Calculated properties

At the HSEsol level, TiSO5 (Pnma) (ε_biax = +1.6% in the (100) plane) shows a calculated band gap of 3.6 eV.

At the PBEsol+D3(BJ) level, Zn7S3Se2Te2 (Imm2) (remark: doubtful: it includes the strain energy of another functional's geometry) shows a formation energy of -0.6 eV per atom.

According to PBE+D3(BJ), ordered AlTe0.375Se0.375S0.25 (Pm) has a hole mass (harmonic mean over directions) of 0.332 m_e.

According to PBEsol, Ga3P2As (P3m1) has a volume of 21 Å³ per atom.

At the PBEsol level, WC-type vanadium nitride shows a density of 6.453 g/cm³, a mean distance to the nearest neighbour of 2.043 Å, a lattice constant a of 2.712 Å, a lattice constant c of 2.623 Å and a mean distance from the V site to its 6 nearest neighbours of 2.043 Å. Experiment gives VN (rock-salt (B1), Fm-3m) a density of 6.13 g/cm³ (theoretical density from lattice constant).

According to MACE-MPA-0 (machine-learned potential), InGaNSb (P3m1) (ε_biax = +2% in the (0001) plane) has an energy relative to the unstrained cell of 4.872 meV/atom and a mean in-plane stress, positive in tension of 1.732 GPa.

At the PBEsol level, BaSrAsCl (P4/mmm) shows a bulk modulus of 37 GPa.

At the PBE level, a 2D form of MnBi2Te4 (ε_biax = +2% in plane) shows a mean distance to the nearest neighbour of 3.023 Å, a height between the outermost atoms of 10.67 Å, a shortest distance from Mn to its first shell of neighbours of 2.962 Å and a longest distance from Mn to its first shell of neighbours of 2.962 Å.

According to PET-OMAD-S (machine-learned potential), ordered Cd0.6Zn0.4S0.6Se0.4 (Cm) (shear strain of +1.12% between the [001] and [010] directions) has an energy relative to the unstrained cell of 0.166 meV/atom and a shear stress of 0.200 GPa.

At the HSE06 level, 1T-HfSe2 (P-3m1) shows a calculated band gap of 0.9 eV. In experiments on it, the band gap is 1.1 eV.

According to r2SCAN, TaVN2 (P-6m2) (ε_biax = +1% in the (0001) plane) has a density of states within about 0.2 eV of the Fermi level of 0.068 states/eV per atom, an energy relative to the unstrained cell of 4.763 meV/atom and a mean in-plane stress, positive in tension of 7.814 GPa.

According to PBE, HfVO4 (I-4m2) (remark: doubtful: it includes the strain energy of another functional's geometry) has a formation energy of -2.9 eV per atom.